Calculated properties

- CuInSe2 (101) (I-42d)/TiO2 (110) (P4_2/mnm) heterojunction: r²SCAN+rVV10 with HSE06 band edges valence band lineup (CuInSe2 measured from TiO2) 2.51 eV, conduction band lineup (CuInSe2 measured from TiO2) -0.124 eV
- TlBiTe2 (01-12) (R-3m)/GaAs (110) (F-43m) heterojunction, coincidence cell 3: r²SCAN+rVV10 with HSE06 band edges valence band lineup (TlBiTe2 measured from GaAs) -0.340 eV, conduction band lineup (TlBiTe2 measured from GaAs) -1.45 eV
- CdSe (11-20) (P6_3mc)/Al2TiO5 (011) (Cmcm) heterojunction, coincidence cell 2: r²SCAN+rVV10 with HSE06 band edges valence band lineup (CdSe measured from Al2TiO5) 1.80 eV, conduction band lineup (CdSe measured from Al2TiO5) -1.46 eV
- I4/mmm CaO2(001) on F-43m AgI(100): r²SCAN+rVV10 with HSE06 band edges valence band lineup (CaO2 measured from AgI) -0.572 eV, conduction band lineup (CaO2 measured from AgI) 2.26 eV
- R-3m AgScO2(0001) on Pmc21 AlInN2(010) [wurtzite (10-10)]: r²SCAN+rVV10 with HSE06 band edges valence band lineup (AgScO2 measured from AlInN2) 0.527 eV, conduction band lineup (AgScO2 measured from AlInN2) 1.53 eV
- AgIn5Se8 (001) (P-42m)/Sr2In2O5 (100) (Ima2) heterojunction: r²SCAN+rVV10 with HSE06 band edges valence band lineup (AgIn5Se8 measured from Sr2In2O5) -0.578 eV, conduction band lineup (AgIn5Se8 measured from Sr2In2O5) -1.70 eV
- SrY2O4 (100) (Pnma)/Gd3BiO3 (001) (C2/m) heterojunction: r²SCAN+rVV10 with HSE06 band edges (remark: 4f levels left out) valence band lineup (SrY2O4 measured from Gd3BiO3) -4.53 eV, conduction band lineup (SrY2O4 measured from Gd3BiO3) 0.147 eV
- Zn3Mo2O9 (101) (P2_1/m)/Al2O3 (01-12) (R-3c) heterojunction: r²SCAN+rVV10 with HSE06 band edges valence band lineup (Zn3Mo2O9 measured from Al2O3) 0.431 eV, conduction band lineup (Zn3Mo2O9 measured from Al2O3) -3.36 eV